{"formula": "CsRbAl2S4", "sg": "No. 5", "case": "uniaxial strain ∥ [010]: -1%", "xc": "r2SCAN meta-GGA", "largest Rb–ligand distance in the first coordination shell [angstrom]": 3.700, "avg. transverse strain εT [%]": 0.261}
{"formula": "CsRbLi4BiSb", "sg": "Pmm2", "case": "at 4 GPa", "xc": "HSE06 hybrid DFT", "largest Rb–ligand distance in the first coordination shell [angstrom]": 3.845, "volumetric change [%]": -16.20}
{"formula": "CsK2RbAu2P2", "sg": "No. 6", "case": "-2% isotropic strain within the (001) plane", "xc": "HSE06 hybrid DFT", "largest Rb–ligand distance in the first coordination shell [angstrom]": 4.229, "out-of-plane strain normal to (001) [%]": 2.465}
{"formula": "RbK2TlBr4", "sg": "No. 10", "case": "+3.6% isotropic strain within the (001) plane", "xc": "r2SCAN meta-GGA", "largest Rb–ligand distance in the first coordination shell [angstrom]": 3.438, "out-of-plane strain normal to (001) [%]": -4.540}
{"formula": "RbLi2InBr5Cl", "sg": "No. 1", "xc": "r2SCAN meta-GGA", "largest Rb–ligand distance in the first coordination shell [angstrom]": 3.518}
{"formula": "CsRb3Sr2Ca2As4", "sg": "No. 42", "case": "at p = 1 GPa", "xc": "r2SCAN meta-GGA", "largest Rb–ligand distance in the first coordination shell [angstrom]": 3.440, "volumetric change [%]": -4.253}
{"formula": "RbAg2AuS2", "sg": "No. 12", "case": "+1.6% isotropic strain within the (010) plane", "xc": "r2SCAN meta-GGA", "largest Rb–ligand distance in the first coordination shell [angstrom]": 4.219}
{"formula": "RbLi2BiBr3Cl3", "sg": "P1", "case": "-1% biaxial strain in the (100) plane", "xc": "r2SCAN meta-GGA", "largest Rb–ligand distance in the first coordination shell [angstrom]": 3.557, "out-of-plane strain normal to (100) [%]": 0.767}